At the level of a mean-field microkinetic model on rev-vdW-DF2 (worse than guessing on published processes), the thermal Mo ALD recipe on Mo(321) with the acetylacetonate MoO$_{2}$(C5H7O2)2 dosed first and HCOOH second (doses: 10 Pa for 2 s then 100 Pa for 10 s, with 5 s purges, acac: acetylacetonate) (remark: this model missed its lab check; every site acts as a step edge in the model; the precursor already loosens a ligand as it lands; the model has no sink for the precursor's carbon, so any that stays limits growth; saturation is unsure, as dense layers rebuild the surface; no growth of Mo, with solid MoO2 favoured; that may be false, as this functional puts deposition too far uphill) shows a net areal density of Mo atoms added per cycle at 300 °C of 0.00 atoms/nm² and a net areal density of Mo atoms added per cycle at 400 °C of 0.00 atoms/nm².
At the level of a mean-field microkinetic model on optB88-vdW//rev-vdW-DF2 (worse than guessing on published processes), thermal ALD MoSi$_{2}$ grown on Si-terminated (10$\bar{1}$1) hexagonal MoSi$_{2}$ with MoF$_{5}$, Si$_{2}$Cl$_{6}$ and H$_{2}$ dosed in that order (doses: 10 Pa for 2 s then 100 Pa for 10 s then 100 Pa for 10 s, with 5 s purges) (remark: this model missed its lab check; saturation is unsure, as dense layers rebuild the surface; self-limited growth, off the film's composition) shows a net areal density of Mo atoms added per cycle at 400 °C of 0.21 atoms/nm² and a net areal density of Si atoms added per cycle at 400 °C of 0.00 atoms/nm².